[r2SCAN meta-GGA] ScPd2In4 in P4/mmm, (001) surface, ending in half a plane of Pd over 2 In: work function = 4.16 eV
[r2SCAN meta-GGA] B20 RuGe in P213, (111) surface, ending in Ge over Ru: work function = 4.61 eV
[r2SCAN meta-GGA] Y₃Cu₄Sn₄ in No. 71, (001) face, terminated by half a plane of Y, with 2 Cu beneath: work function = 3.41 eV
[r2SCAN meta-GGA] LuPd₂Si₂ in No. 139, (001) face, terminated by half a plane of Lu, with Si beneath: work function = 3.28 eV